[r²SCAN] Si-site vacancy in the interface region of SiO₂ on a 4H-SiC(1-100) substrate, d = 0.2 Å into 4H-SiC (interface 2), bonds to 3 C + 1 O (remark: one site in one model; the defect moves or rebonds away from this site; a broken-symmetry spin state; the same calculation in HSE06 missed its lab check): effective correlation energy U (charge 0) = 0.18 eV, effective correlation energy U (charge -1) = 0.31 eV